G0W0 from r²SCAN (with r²SCAN's spin-orbit coupling added) predicts that barite-type BaSeO<sub>4</sub> has a computed least direct gap by G0W0 with spin-orbit coupling of 7.52 eV and a computed excess of the least direct gap over the band gap by G0W0 with spin-orbit coupling of 0.04 eV.

r²SCAN+rVV10 predicts that Pm-3m TmMg(100) on P6<sub>1</sub> In<sub>2</sub>Se<sub>3</sub>(10-10) has a shortest distance across of 2.64 Å and an interface dipole of -1.49 eV.

r²SCAN+rVV10 predicts that Pm-3m LuMg(110) on Pnma NdGaO<sub>3</sub>(100) has a shortest distance across of 2.08 Å and an interface dipole of 0.291 eV.

r²SCAN+rVV10 gives P6<sub>3</sub>/mmc Ti<sub>3</sub>AlC<sub>2</sub>(0001) on Fm-3m Cu(111) a work of separation of 4.29 J/m², a shortest distance across of 2.50 Å and a contact potential of -0.0924 eV.

r²SCAN+rVV10 gives Pm-3n Nb<sub>3</sub>Au(100) on Fm-3m Au(100), fit 4 a work of separation of 3.80 J/m², a shortest distance across of 2.66 Å and a contact potential of -1.19 eV.

r²SCAN+rVV10 gives F-43m NiMnSb(100) on Fm-3m MgO(100) a shortest distance across of 1.96 Å and an interface dipole of 1.22 eV.

r²SCAN with hybrid band edges predicts that amorphous PrYO3 on 4H-SiC (remark: a learned potential made the glass; this method failed a lab check: barrier for electrons; 4f levels left out) has an electron barrier of 0.0820 eV.

r²SCAN+rVV10 predicts that a MoTe<sub>2</sub>/MoSe<sub>2</sub> van der Waals heterostructure has a binding energy of 17.3 meV/Å², a spacing of 3.70 Å and an interface dipole of -0.0872 eV.

r²SCAN+rVV10 predicts that Immm Nb3B4(001) on Pnma LaScO3(001) has a shortest distance across of 2.01 Å and an interface dipole of 1.67 eV.

r²SCAN+rVV10 gives Pm-3n Nb<sub>3</sub>Pt(100) on R-3m B<sub>6</sub>O(01-12) (remark: this method failed a lab check: work of separation) a work of separation of 4.44 J/m².

r²SCAN+rVV10 gives I4<sub>1</sub>/a BaWO<sub>4</sub>(001) on F-43m GaAs(100) a work of separation of 0.764 J/m², a shortest distance across of 2.12 Å and an interface dipole of -1.40 eV.

r²SCAN with HSE06 band edges predicts that a film of Na on AlGaAs<sub>2</sub>(110) (remark: this method failed a lab check: a barrier's change between two contacts on one III–V crystal; this method failed a lab check: a barrier's change between two nitrides or other such compounds on Si or Ge) has an electron barrier of 0.620 eV and a hole barrier of 1.12 eV.

r²SCAN+rVV10 with HSE06 band edges gives Pm-3m CsBr(110) on P-4m2 Si3Ge(112) [diamond structure (110)] a valence offset (film less substrate) of -2.63 eV and a conduction offset (film less substrate) of 2.11 eV.

r²SCAN+rVV10 with HSE06 band edges predicts that Pm-3m TiRu(100) on Cmce Ba2PdF6(100) (remark: this method failed a lab check: a barrier's change between two metals on one substrate) has an electron barrier of 1.30 eV and a hole barrier of 2.73 eV.

r²SCAN+rVV10 gives I4/mcm CuAl<sub>2</sub>(211) on Pm-3m TbHg(100) a work of separation of 2.80 J/m², a shortest distance across of 2.78 Å and a contact potential of 0.879 eV.

r²SCAN with hybrid band edges gives Al<sub>0.7</sub>Mg<sub>0.3</sub>O<sub>1.35</sub> on top of GaN (remark: a learned potential made the glass; this method failed a lab check: barrier for electrons) an electron barrier of 1.98 eV.